PbZn$_2$GeO$_6$ (space group R3), in the unit cell of Zn$_2$SnGeO$_6$ by PBEsol => theoretical electronic band gap 0.6 eV
HfTiCN (space group Pm), +1.6% [001] uniaxial strain, lateral dimensions fixed by PBEsol => D(E) averaged from about 0.4 eV below to about 0.4 eV above E$_F$ 0.299 states/eV per atom, strain energy per atom 4.284 meV/atom, σ$_{uniaxial}$ (tensile > 0) 8.034 GPa
BaSr2Sn3O6 (space group C2), -2.4% biaxial strain in the (001) plane by LDA => strain energy per atom 6.132 meV/atom, average in-plane normal stress (+ tensile, − compressive) -2.913 GPa
Ti$_3$HfO$_8$ (space group C222), biaxially strained by +4.5% in the (010) plane by PBEsol (remark: doubtful) => strain energy per atom 42.07 meV/atom